Sc2ReOs3 (P63/mmc); DFT (r2SCAN); mean atomic volume: 16.7 Å^3/atom